Relaxed structures from a DFT study of gaseous Sc(OEt)3; name: triethoxoscandium

They can include metastable forms and fragments. An ion may have rearranged or come apart. Learned potentials proposed many of the starting structures.

The neutral form of Sc(OEt)3 (6 C, 15 H, 3 O and 1 Sc atoms, singlet), relaxed in ωB97X-D3(BJ):
25
pbc="F F F"
Sc -0.415 -0.169 0.466
C 0.795 -1.715 4.021
C -0.583 -1.672 3.372
O -0.546 -1.035 2.129
H 0.754 -2.215 5.002
H 1.183 -0.694 4.168
H 1.505 -2.265 3.383
H -0.971 -2.702 3.254
H -1.289 -1.141 4.038
C 1.433 2.587 -1.625
C 1.146 2.624 -0.129
O 0.494 1.465 0.301
H 1.941 3.507 -1.956
H 2.079 1.728 -1.871
H 0.496 2.482 -2.195
H 0.523 3.507 0.109
H 2.092 2.747 0.432
C -1.119 -0.404 -3.436
C -1.557 -1.372 -2.343
O -1.13 -0.953 -1.08
H -0.021 -0.314 -3.454
H -1.54 0.598 -3.255
H -1.455 -0.748 -4.428
H -1.155 -2.381 -2.554
H -2.66 -1.466 -2.348

The cation of Sc(OEt)3 (6 C, 15 H, 3 O and 1 Sc atoms, charge +1, doublet), relaxed in ωB97X-D3(BJ):
25
pbc="F F F"
Sc -1.669 0.479 0.844
C 1.512 -1.199 2.012
C 0.118 -1.671 2.386
O -0.878 -0.877 1.755
H 2.273 -1.82 2.508
H 1.668 -0.154 2.323
H 1.673 -1.269 0.924
H -0.04 -2.72 2.083
H -0.039 -1.615 3.476
C 1.461 2.187 -0.789
C 0.361 2.829 0.037
O -0.685 1.903 0.303
H 2.276 2.908 -0.963
H 1.884 1.314 -0.268
H 1.081 1.868 -1.773
H -0.075 3.694 -0.49
H 0.756 3.189 1.001
C -0.671 -1.282 -1.907
C -2.159 -1.013 -1.95
O -2.681 -0.345 -0.88
H -0.421 -1.924 -1.047
H -0.107 -0.339 -1.829
H -0.349 -1.797 -2.823
H -2.796 -1.923 -2.087
H -2.494 -0.424 -2.845

The anion of Sc(OEt)3 (6 C, 15 H, 3 O and 1 Sc atoms, charge -1, doublet), relaxed in ωB97X-D3(BJ):
25
pbc="F F F"
Sc -1.534 1.259 -0.027
C -0.419 -1.355 2.181
C -0.454 0.078 2.717
O -0.956 0.976 1.794
H -0.042 -2.061 2.944
H 0.232 -1.418 1.294
H -1.428 -1.669 1.869
H -1.062 0.096 3.648
H 0.578 0.369 3.022
C 2.045 1.606 0.065
C 1.299 2.134 -1.163
O -0.071 1.992 -1.051
H 3.136 1.756 -0.031
H 1.69 2.116 0.975
H 1.851 0.529 0.198
H 1.675 1.599 -2.065
H 1.569 3.203 -1.31
C -0.322 -1.324 -2.223
C -1.693 -1.514 -1.57
O -2.067 -0.43 -0.798
H 0.457 -1.203 -1.452
H -0.318 -0.409 -2.838
H -0.055 -2.187 -2.859
H -1.668 -2.441 -0.953
H -2.445 -1.701 -2.368
